First-principles data

* aluminum antimonide (AlSb), Ti at an interstitial site (Ti(i)): r2SCAN+rVV10 net atomic charge of Ti from Bader analysis, defect charge state +2 1.11 e, net atomic charge of Ti from Bader analysis, defect charge state +1 0.93 e, net atomic charge of Ti from Bader analysis, defect charge state 0 0.83 e
* ferroelectric lithium tantalate, Ti at an interstitial site (Ti(i)): DFT-r2SCAN (remark: the guest may have taken a host atom's site) net atomic charge of Ti from Bader analysis, defect charge state +4 2.35 e, net atomic charge of Ti from Bader analysis, defect charge state +3 2.08 e, net atomic charge of Ti from Bader analysis, defect charge state +1 1.76 e, net atomic charge of Ti from Bader analysis, defect charge state 0 1.68 e
* Ti_W point defect in suspended monolayer 2H-WS2: DFT-HSE06 (remark: such sites, shapes and spins missed their lab check) Bader charge of the Ti atom in charge state -1 1.69 e, net magnetic moment from spin at q = -2 0.0 μB, nearest-neighbor Ti–S distance in charge state -2 2.40 Å, Bader charge of the Ti atom in charge state -2 1.69 e
* YAG (yttrium aluminum garnet) [Ia-3d], Ti on the Al site (Ti(Al)), on the 16a site with 6 O neighbours at a mean 1.92 Å: DFT-r2SCAN net atomic charge of Ti from Bader analysis, defect charge state +1 2.40 e, net atomic charge of Ti from Bader analysis, defect charge state 0 2.04 e, net atomic charge of Ti from Bader analysis, defect charge state -1 1.79 e
* InAl7N8 [Cm], interstitial Ti, an ordered alloy: DFT-r2SCAN net atomic charge of Ti from Bader analysis, defect charge state +4 1.96 e, net atomic charge of Ti from Bader analysis, defect charge state +3 1.64 e, net atomic charge of Ti from Bader analysis, defect charge state +2 1.28 e, net atomic charge of Ti from Bader analysis, defect charge state +1 0.88 e
* copper(I) oxide (Cu2O) [Pn-3m], Ti on the Cu site (Ti(Cu)): DFT-r2SCAN net atomic charge of Ti from Bader analysis, defect charge state +2 1.72 e
* zinc telluride (ZnTe), Ti at an interstitial site (Ti(i)): r2SCAN+rVV10 net atomic charge of Ti from Bader analysis, defect charge state +2 1.26 e, net atomic charge of Ti from Bader analysis, defect charge state +1 1.05 e
* 4H-SiC [P63mc], Ti on Si's site, on the 2a site with 4 C neighbours at a mean 1.88 Å: DFT-r2SCAN net atomic charge of Ti from Bader analysis, defect charge state 0 1.83 e
* B-Nb2O5 [C2/c], Ti on Nb's site: DFT-r2SCAN net atomic charge of Ti from Bader analysis, defect charge state +3 2.34 e, net atomic charge of Ti from Bader analysis, defect charge state +2 2.32 e, net atomic charge of Ti from Bader analysis, defect charge state -1 2.35 e
* ScAl7N8 [Cm], Ti at an interstitial site (Ti(i)), an ordered alloy: DFT-r2SCAN (remark: this charge state isn't settled) net atomic charge of Ti from Bader analysis, defect charge state 0 0.65 e
* hexagonal molybdenum disilicide, Ti at an interstitial site (Ti(i)): DFT-r2SCAN (remark: may be far off, from a poor partition) net atomic charge of Ti from Bader analysis, defect charge state +2 0.90 e, net atomic charge of Ti from Bader analysis, defect charge state 0 0.64 e
* boron carbide (B4C) [Cm], Ti at an interstitial site (Ti(i)): DFT-r2SCAN net atomic charge of Ti from Bader analysis, defect charge state +4 1.72 e, net atomic charge of Ti from Bader analysis, defect charge state +3 1.53 e, net atomic charge of Ti from Bader analysis, defect charge state +2 1.62 e, net atomic charge of Ti from Bader analysis, defect charge state +1 1.48 e, net atomic charge of Ti from Bader analysis, defect charge state -1 1.34 e, net atomic charge of Ti from Bader analysis, defect charge state -2 1.37 e
* Al7BN8 [Cm], Ti on Al's site, an ordered alloy, on the 4b site with 4 N neighbours at a mean 1.90 Å: DFT-r2SCAN (remark: this charge state isn't settled; may be far off, from a poor partition) net atomic charge of Ti from Bader analysis, defect charge state -1 1.34 e
* c-boron phosphide, Ti on the B site (Ti(B)): DFT-r2SCAN net atomic charge of Ti from Bader analysis, defect charge state +1 1.43 e
* fluorinated anatase TiO2(101) at an F density of 10.3 per nm², top Ti atom (originally bonded to 4 O and 2 F) carrying 1 hfac (the surface has 1 F fewer), 1.16 nm² cell: r2SCAN+rVV10 Bader partial charge on the titanium atom 2.39 e, total Bader charge on the ligands -0.51 e, outward displacement of the Ti atom 0.19 Å, shortest bond distance from the Ti atom to the surface 1.88 Å, number of remaining Ti–surface bonds 5